{"compound": "Mo2N (fcc metal with ordered N in half of its octahedral holes)(001) / bcc Mo(110) junction", "system": "listed from the bottom up, matched at 3:8 surface cells, strained by up to 2.4%, each crystal's close-packed rows turned from the last one's by 8°", "method": "RPBE", "remark": "the same calculation in r2SCAN missed its lab check; an idealized interface", "adhesion work Wa of Mo on underlying Mo2N [J/m2]": 3.05}
{"compound": "H–Ge(100)(2×1) with one Ge–H bond per dimer atom", "system": "band of the antisymmetric deformation of CH3 bonded to N (mixed with the antisymmetric deformation of CH3 bonded to C; scissor of CH2 bonded to C and N; the higher in wavenumber of 2 such; 4 modes per cell) at the reacting site after the step Ge-H* + Hf(NEtMe)4 → Ge-Hf(NEtMe)3* + HNEtMe, 1.3 nm² cell", "method": "r2SCAN+rVV10", "remark": "the product may have lower forms", "relative weight of the specified vibration in the band [%]": 58}
{"compound": "4H-silicon carbide", "system": "interstitial Ta atom (Ta_{i}), net spin 0 μB at charge +1 and 1 μB at charge 0", "method": "DD-r2SCAN", "remark": "a lower electronic state was found; such values missed their lab check", "full width at half maximum of the emission band at 0 K for electron capture at charge +1 [eV]": 0.26, "PL FWHM (0 K, hole capture, initial charge 0) [eV]": 0.31}
{"compound": "HfO2:Sr (Pca2₁, 3.12% cation-site substitution, 1.56% of O sites vacant for charge balance)", "system": "clamped to the polar phase's (111) plane at +2% biaxial strain, in its own lowest orientation, one quasi-random Hf31SrO63 cell", "method": "r2SCAN+rVV10", "average volume per cation [Å³]": 34.13, "half the trace of the in-plane stress tensor (tensile positive) [GPa]": 6.6}
{"compound": "WAl5", "space_group": "P6_322", "system": "(10-11) face, outer planes as cut: Al/Al/Al/Al at depths of 0.0/0.3/0.6/1.0 Å, number 3 by rising energy of 3 such terminations, which differ deeper down", "method": "r2SCAN+rVV10//rev-vdW-DF2", "remark": "not checked against measurements", "surface energy γ (at mid-range chemical potentials) [J/m2]": 1.81}
{"compound": "product complex of the gas-phase silylation Ir(MeCp)(cod) + SiH4 → Ir(SiH3)(cod) + MeCpH", "system": "singlet; MeCpH: 1-methylcyclopentadiene, cod: 1,5-cyclooctadiene", "method": "PW6B95-D3(BJ)//ωB97X-D3(BJ)", "remark": "not checked against measurements", "H − H(separated reactants) at 298 K [kJ mol⁻¹]": -8.7}
{"compound": "formation of N(CH3)2* and SiCl* from SiClN(CH3)2* on (10-11)-oriented hexagonal MoSi2 with a terminating Si layer", "method": "r2SCAN+rVV10//rev-vdW-DF2", "remark": "the same calculation in rev-vdW-DF2 missed its lab check; the surface itself rearranges", "Ea from the adsorbed reactant [eV]": 0.46}
{"compound": "unsaturated Si bond with three Si back-bonds near the SiO2/Si0.75Ge0.25(001) interface, Si0.75Ge0.25 being strained to Si", "system": "0.8 Å into the Si0.75Ge0.25 from interface 2", "method": "HSE06 hybrid DFT", "remark": "one site in one model; this method failed its lab check on Si and SiC", "effective correlation energy U_eff at charge state 0 [eV]": 0.99}